DFT results

| Formula | System | Method | Remark | Result |
|---|---|---|---|---|
| V_O near the a-Al2O3/bixbyite-In2O3(001) interface | 0.0 Å into the amorphous Al2O3 from interface 2, total charge +1, reaction: H in the O vacancy → the vacancy + H on a nearby anion | r2SCAN + harmonic transition-state theory | one path at one site in one model; only H's modes are counted; no tunnelling; not checked against measurements | kinetic isotope effect on the forward rate, hydrogen over deuterium (at 125 °C) 1.4; kinetic isotope effect on the forward rate, hydrogen over deuterium (at 400 °C) 1.4 |
| hafnon (hafnium(IV) silicate) | hafnium monovacancy, net spin 0 μB at charge -2 and 1 μB at charge -3 | DFT-HSE06 | a lower electronic state was found; one charge is never the lowest (negative U); such energies were too low in their lab check | vertical emission energy if radiative (electron capture at charge -2) 0.17 eV; vertical photoionization energy (hole release from charge -2) 7.08 eV |
| reaction O2* → 2 O* on Al-terminated RuAl(100) precovered with 16.7 O per nm² | 1.07 nm² cell | RPBE//rev-vdW-DF2 | not checked against measurements; the surface itself rearranges; the layer rearranges into a lower form than its reference; it may split as it lands; the layer has a lower arrangement that the search missed | reaction energy (each species adsorbed separately) -8.50 eV |
| gaseous MnBr3 | name: manganese tribromide | B2GP-PLYP-D3(BJ)//ωB97X-D3(BJ) | not checked against measurements; spin-contaminated | anion vertical detachment energy 5.20 eV |
| initially clean TiN(100) with 2.8 Cl atoms added per nm² | recoil ejection of Cl from the surface, kick along the outward normal to the Cl atom, which has 1 Cl-Ti bond to the surface and is outermost, 0.71 nm² cell at 0 K | r2SCAN molecular dynamics | not checked against measurements | outward kinetic energy left to the Cl once it has escaped (estimated after a recoil of 6.37 eV) 2.10 eV |
| amorphous InGaZnO4 quenched at 3 K/ps | Ga atom (neighbours O at 1.84, 1.87 and 1.89 Å; H at 1.52 Å; nearest metal Zn at 2.97 Å; 1.52 Å from the defect) at an O vacancy holding one H (charge -1; as H on metal; the missing O was bonded to 1 In, 1 Ga and 2 Zn; nearest metals Ga at 1.2 Å, Ga at 1.7 Å, Ga at 2.8 Å, Zn at 3.0 Å and In at 3.3 Å) | LAK ΔSCF on r2SCAN geometries | not checked against measurements; a learned potential made the glass; it may ionize in a larger cell; metals trap two of the electrons, and in HSE06 such forms are almost never as stable as charge +1; without the cell's charged background, about 0.2 eV higher per unit of positive charge | core-level Ga 2p binding-energy shift (relative to its element's mean in the defect-free film) 0.00 eV |
| isolated system of one neutral lithium atom and one neutral xenon atom | lowest electronic state found, head-on collision, by centre-of-mass energy | scalar-relativistic LDA | not checked against measurements | distance of closest approach (at 1 eV) 2.075 Å; distance of closest approach (at 3 eV) 1.786 Å; distance of closest approach (at 10 eV) 1.452 Å; distance of closest approach (at 30 eV) 1.124 Å; distance of closest approach (at 100 eV) 0.790 Å; distance of closest approach (at 300 eV) 0.553 Å |
| Ta(CH3O)2* + H* → Ta(CH3O)* + CH3OH* on Si-terminated TaSi2(10-12) | - | harmonic transition-state theory on rev-vdW-DF2 | this method missed its lab check on barriers; a lower path, on which other bonds change too, may exist | log10 of the forward rate constant in s⁻¹ (200 °C, per site at unit coverages) -4.2; log10 of the forward rate constant in s⁻¹ (300 °C, per site at unit coverages) -1.1; log10 of the forward rate constant in s⁻¹ (400 °C, per site at unit coverages) 1.1; log10 of the backward rate constant in s⁻¹ (300 °C, per site at unit coverages) 7.9 |